Computed values

With PBEsol, we obtain for Sc2CoCuSn2 (Pmc2_1, #26) a bulk modulus K of 107 GPa. Calculations on RuZn5 (P-62m) with r2SCAN yield a bulk modulus K of 128 GPa. With r2SCAN, we obtain for MnNi3Ge2 (P2_1/m, #11) a bulk modulus K of 143 GPa. Calculations on HfZr2C2 (C2/m) with r2SCAN yield a bulk modulus K of 168 GPa.